Li1 Mg1 Ni1 Sb1 [No. 216]; r²SCAN; ρph(300 K) along the best-conducting direction (r2SCAN) 33.12 μΩ·cm; resistivity ratio of the least conductive to the most conductive direction at the r2SCAN level 1; ρph(77 K) from Ziman's formula with r2SCAN 5.70 μΩ·cm; r2SCAN phonon-limited TCR at room temperature 0.36 % per K; τ_Drude (300 K, r2SCAN) 41.5 fs; plasma energy ħω_p (r2SCAN) 1.89 eV
As2 S1 Zr3 [No. 166]; r²SCAN; ρph(300 K) along the best-conducting direction (r2SCAN) 38.76 μΩ·cm; resistivity ratio of the least conductive to the most conductive direction at the r2SCAN level 1.53; ρph(77 K) from Ziman's formula with r2SCAN 6.58 μΩ·cm; r2SCAN phonon-limited TCR at room temperature 0.37 % per K; τ_Drude (300 K, r2SCAN) 12.6 fs; plasma energy ħω_p (r2SCAN) 2.97 eV
Mo1 P2 Tc1 [No. 187]; r²SCAN; ρph(300 K) along the best-conducting direction (r2SCAN) 17.11 μΩ·cm; resistivity ratio of the least conductive to the most conductive direction at the r2SCAN level 3.84; ρph(77 K) from Ziman's formula with r2SCAN 2.98 μΩ·cm; r2SCAN phonon-limited TCR at room temperature 0.38 % per K; τ_Drude (300 K, r2SCAN) 10.7 fs; plasma energy ħω_p (r2SCAN) 4.50 eV
Al4 Li1 Ni2 [No. 123]; r²SCAN; ρph(300 K) along the best-conducting direction (r2SCAN) 5.78 μΩ·cm; resistivity ratio of the least conductive to the most conductive direction at the r2SCAN level 1.12; phonon contribution to the electrical resistivity at 77 K (Ziman formula) 0.59 μΩ·cm; r2SCAN phonon-limited TCR at room temperature 0.40 % per K; τ_Drude (300 K, r2SCAN) 15.4 fs; plasma energy ħω_p (r2SCAN) 7.29 eV
Ga3 Zr2 [No. 43]; r²SCAN; ρph(300 K) along the best-conducting direction (r2SCAN) 27.04 μΩ·cm; resistivity ratio of the least conductive to the most conductive direction at the r2SCAN level 2.36; ρph(77 K) from Ziman's formula with r2SCAN 6.05 μΩ·cm; r2SCAN phonon-limited TCR at room temperature 0.362 % per K; τ_Drude (300 K, r2SCAN) 11.3 fs; plasma energy ħω_p (r2SCAN) 3.32 eV
N2 S1 Sc3 [No. 164]; r²SCAN; ρph(300 K) along the best-conducting direction (r2SCAN) 11.80 μΩ·cm; resistivity ratio of the least conductive to the most conductive direction at the r2SCAN level 5.44; ρph(77 K) from Ziman's formula with r2SCAN 0.63 μΩ·cm; temperature coefficient of resistivity (TCR) due to electron-phonon scattering at room temperature 0.48 % per K; τ_Drude (300 K, r2SCAN) 20.7 fs; plasma energy ħω_p (r2SCAN) 3.82 eV
As2 Sc3 Te1 [No. 164]; r²SCAN; ρph(300 K) along the best-conducting direction (r2SCAN) 14.86 μΩ·cm; resistivity ratio of the least conductive to the most conductive direction at the r2SCAN level 3.64; ρph(77 K) from Ziman's formula with r2SCAN 2.25 μΩ·cm; r2SCAN phonon-limited TCR at room temperature 0.38 % per K; τ_Drude (300 K, r2SCAN) 24.1 fs; plasma energy ħω_p (r2SCAN) 3.22 eV
H1 Rh1 Y1 [No. 123]; r²SCAN; ρph(300 K) along the best-conducting direction (r2SCAN) 6.07 μΩ·cm; resistivity ratio of the least conductive to the most conductive direction at the r2SCAN level 2.1; ρph(77 K) from Ziman's formula with r2SCAN 1.80 μΩ·cm; r2SCAN phonon-limited TCR at room temperature 0.391 % per K; Drude transport lifetime τtr at room temperature 16.2 fs; plasma energy ħω_p (r2SCAN) 5.68 eV
Ge2 Nb1 Sb2 Zr1 [No. 99]; r²SCAN; ρph(300 K) along the best-conducting direction (r2SCAN) 21.65 μΩ·cm; resistivity ratio of the least conductive to the most conductive direction at the r2SCAN level 5.19; ρph(77 K) from Ziman's formula with r2SCAN 4.07 μΩ·cm; r2SCAN phonon-limited TCR at room temperature 0.37 % per K; Drude transport lifetime τtr at room temperature 16.6 fs; plasma energy ħω_p (r2SCAN) 3.15 eV
As2 Ga2 Y3 [No. 166]; r²SCAN; ρph(300 K) along the best-conducting direction (r2SCAN) 33.37 μΩ·cm; resistivity ratio of the least conductive to the most conductive direction at the r2SCAN level 1.33; ρph(77 K) from Ziman's formula with r2SCAN 5.90 μΩ·cm; r2SCAN phonon-limited TCR at room temperature 0.36 % per K; Drude transport lifetime τtr at room temperature 14.6 fs; plasma energy ħω_p (r2SCAN) 3.03 eV
H4 In1 Th2 [No. 140]; r²SCAN; ρph(300 K) along the best-conducting direction (r2SCAN) 20.42 μΩ·cm; resistivity ratio of the least conductive to the most conductive direction at the r2SCAN level 1.87; ρph(77 K) from Ziman's formula with r2SCAN 4.22 μΩ·cm; r2SCAN phonon-limited TCR at room temperature 0.467 % per K; τ_Drude (300 K, r2SCAN) 14.6 fs; plasma energy ħω_p (r2SCAN) 3.37 eV
Zr3NbGa2 [P-3m1]; r²SCAN; ρph(300 K) along the best-conducting direction (r2SCAN) 45.53 μΩ·cm; resistivity ratio of the least conductive to the most conductive direction at the r2SCAN level 2; ρph(77 K) from Ziman's formula with r2SCAN 11.18 μΩ·cm; r2SCAN phonon-limited TCR at room temperature 0.357 % per K; τ_Drude (300 K, r2SCAN) 6.7 fs; plasma energy ħω_p (r2SCAN) 3.26 eV